gaseous P(SiH3)2, name: bis(silyl)phosphorus; ωB97X-D3(BJ); P-Si distance (center to ligand): 2.233 Å; Si-P-Si angle: 91 degrees
gaseous P(SiH3), name: (silyl)phosphorus; ωB97X-D3(BJ); P-Si distance: 2.236 Å